Computed values

crystal	space group	functional	V/N [A^3/atom]
Nb2TiHfN4	#10	PBEsol	10.4